DFT results

| compound | space group | theory | remark | alloy formation enthalpy from the Fm-3m parent compounds MgSe and MgTe [meV/atom] |
|---|---|---|---|---|
| ordered MgTe<sub>0.75</sub>Se<sub>0.25</sub> | Pm-3m, no. 221 | BLYP+D3(BJ) | doubtful: the cell and its end members may not have kept one structure | 39.88 |